Relaxed structures from a DFT study of Mn substituting for Al at the Σ9 (221)[1-10] symmetric tilt grain boundary in CsCl-type RuAl

They can include metastable forms and reference structures, such as a clean host or a free molecule. Learned potentials proposed many of the starting structures, and made any amorphous part.

A bicrystal and its third vector (Al71MnRu72, net moment 1.3 μB), relaxed in r2SCAN:
144
Lattice="6.328 6.328 0.0061 -6.328 6.328 0.0061 0 0.0235 24.4247" pbc="T T T"
Al -2.109 9.147 0.01
Ru -4.219 7.876 1.271
Ru 0.003 7.877 1.265
Ru 4.216 7.877 1.265
Al -2.109 6.269 1.662
Al 2.109 6.268 1.665
Al 0 12.597 1.669
Ru -4.218 4.907 2.181
Ru 0.001 4.909 2.181
Ru 4.219 4.91 2.187
Al -2.107 3.626 2.642
Al 2.11 3.625 2.646
Al 0 9.954 2.648
Ru 0 2.117 2.928
Ru -2.106 8.445 2.94
Ru 2.111 8.445 2.93
Al -4.218 7.011 3.685
Al 0 7.012 3.684
Al 4.22 7.012 3.684
Ru -2.107 5.639 4.159
Ru 2.11 5.639 4.159
Ru -0.001 11.967 4.165
Al 0 4.197 4.638
Al -2.109 10.524 4.649
Al 2.11 10.52 4.642
Ru -2.11 2.821 5.083
Ru 2.109 2.818 5.083
Ru 0.001 9.149 5.089
Al -0.002 1.446 5.549
Al 2.11 7.776 5.547
Al -2.107 7.774 5.562
Ru -4.218 6.322 6.107
Ru 0.007 6.331 6.114
Ru 4.212 6.331 6.114
Al 2.11 4.886 6.646
Al -2.106 4.885 6.658
Al -0.002 11.213 6.664
Ru 0.004 3.513 7.115
Ru -2.112 9.842 7.127
Ru 2.11 9.835 7.126
Al -2.11 2.141 7.55
Al 2.11 2.117 7.549
Al 0.002 8.469 7.556
Ru -0.006 0.699 8.053
Ru -2.102 7.026 8.065
Ru 2.11 7.006 8.086
Al -0.004 5.638 8.538
Al 4.223 5.638 8.545
Al -4.218 5.662 8.523
Ru 2.11 4.218 9.233
Ru -2.122 4.212 9.286
Ru 0.013 10.54 9.293
Al 0.012 2.735 9.554
Al 2.11 9.027 9.576
Al -2.121 9.062 9.566
Ru -4.219 7.78 10.025
Ru 0.005 7.759 9.998
Ru 4.215 7.759 9.998
Al 0.009 0.082 10.545
Mn 2.11 6.315 10.605
Al -2.117 6.41 10.557
Ru -4.217 4.793 10.944
Ru -0.026 4.797 10.956
Ru 4.248 4.796 10.962
Al 2.109 3.559 12.13
Ru -0.001 2.151 12.2
Al -4.219 6.972 12.217
Al 0.007 6.971 12.197
Al 4.21 6.972 12.197
Ru -2.11 8.478 12.212
Ru 2.109 8.485 12.201
Al -2.111 3.545 12.329
Al 0.001 9.872 12.339
Ru -4.219 4.838 13.473
Ru 0.021 4.826 13.48
Ru 4.196 4.826 13.486
Al -0.006 0.102 13.879
Al -2.104 6.43 13.891
Al 2.109 6.439 13.87
Ru -4.219 7.799 14.404
Ru 0 7.794 14.389
Ru 4.217 7.794 14.389
Al -0.008 2.749 14.852
Al -2.103 9.077 14.864
Al 2.109 9.086 14.855
Ru 2.109 4.258 15.14
Ru -2.108 4.263 15.153
Ru -0.003 10.591 15.159
Al -4.219 5.698 15.889
Al -0.003 5.697 15.89
Al 4.22 5.697 15.896
Ru 0 0.743 16.373
Ru -2.109 7.071 16.385
Ru 2.109 7.07 16.37
Al -2.111 2.184 16.844
Al 0.001 8.512 16.85
Al 2.109 2.185 16.856
Ru -0.001 3.561 17.295
Ru -2.11 9.889 17.307
Ru 2.109 9.887 17.3
Al -2.111 4.93 17.76
Al 2.109 4.931 17.762
Al 0.001 11.258 17.766
Ru -4.219 6.378 18.326
Ru 0 6.378 18.319
Ru 4.218 6.378 18.319
Al 0 1.498 18.867
Al -2.11 7.826 18.879
Al 2.109 7.825 18.867
Ru -2.109 2.866 19.328
Ru 2.109 2.868 19.335
Ru -0.001 9.194 19.334
Al -4.219 4.241 19.772
Al -0.001 4.242 19.774
Al 4.218 4.242 19.78
Ru -2.11 5.686 20.253
Ru 2.109 5.686 20.258
Ru -0.001 12.014 20.259
Al 0 7.059 20.744
Al 4.217 7.059 20.744
Al -4.219 7.061 20.751
Ru -0.001 2.165 21.485
Ru -2.108 8.493 21.497
Ru 2.11 8.494 21.488
Al -2.11 3.673 21.768
Al 2.109 3.673 21.776
Al 0.001 10 21.775
Ru -4.219 4.957 22.228
Ru 0 4.956 22.229
Ru 4.219 4.956 22.235
Al -2.109 6.316 22.75
Al 2.109 6.318 22.754
Al 0.001 12.644 22.756
Ru -4.219 7.925 23.166
Ru -0.001 7.925 23.16
Ru 4.22 7.925 23.16
Al 0 2.842 24.423
Ru -2.109 4.237 24.417
Ru 2.109 4.237 24.423
Al -4.219 5.746 24.417
Al -0.001 5.747 24.417
Al 4.22 5.747 24.423
Al 2.109 9.171 24.417
Ru 0 10.565 24.424
